CaThN₂ (R3̄m); DFT (r2SCAN); net magnetization: 0.0 μB/atom